We ran PBEsol on ordered Cd0.5Hg0.5S0.5Te0.5 (space group R3m) (remark: doubtful) and found that its elastic stiffness coefficient c44 is 12.02 GPa, its polycrystalline Poisson's ratio ν (Hill average) is 0.373, its longitudinal acoustic velocity (polycrystalline average) is 3.142 km s⁻¹, its vt (polycrystal) is 1.412 km s⁻¹ and its Debye temperature derived from elastic moduli is 153.1 K. We ran LDA on ordered SnS1.25Se0.75 (space group R3m) and found that its volume per atom is 23.7 Å³ per atom. When Zn substituting for Ga (next to 1 In and 3 Se) in InGa3Se3S (space group P3m1) (1 in 12) is calculated with MACE-MPA-0+D3(BJ) (machine-learned potential), the substitution energy E_sub is 0.53 eV. We ran LDA on a sheet of ZrSnSe3S and found that its E_vac − EF is 6.01 eV. When the Ag-Cu-Al compound AgCuAl3 (space group P3m1) is calculated with PBE, the volume per atom is 16.5 Å³ per atom. We ran LDA on substitutional Ga on the Ge site (GaGe) in ordered Ge0.25Si0.75 (space group R-3m) (substituted fraction x = 1/8) and found that its calculated largest gap near EF is 0.280 eV and its calculated energy separation between the highest filled and lowest empty states is 0.000 eV. We ran HSE06 on a neutral S vacancy in a sheet of WS2 (36-atom cell) and found that its E_vac − E_CBM is 4.10 eV. When ordered Zr0.5Hf2.5CN2 (space group C2/m) is calculated with PBEsol, the DOS within ~0.4 eV of EF is 0.262 states/eV per atom and the energy relative to the composition-weighted average of ZrHf5N6 and ZrHf5C6 in their C2/m forms is -39.02 meV/atom. We ran PBEsol on the neutral Zr vacancy (VZr) (site 2 of 3) in Zr6AlSiC4 (space group P-6m2) (36 atoms/cell) and found that its DOS within ~0.4 eV of EF is 0.305 states/eV per atom. When an isolated sheet of CuCl (copper chloride) (space group P4_2/ncm) (3-layer) is calculated with LDA, the ionization energy is 6.09 eV. When the (001) surface of W2MoSi6 (space group C222) (13.3 Å film) is calculated with r2SCAN, the calculated band gap is 0.00 eV. When a (110) film of TiO2 (about 10 Å thick, with S for the outermost O) is calculated with PBEsol, the E_vac − EF is 5.86 eV.